At the LDA level, half-Heusler ZrRuTe shows a formation energy of -0.7 eV/atom.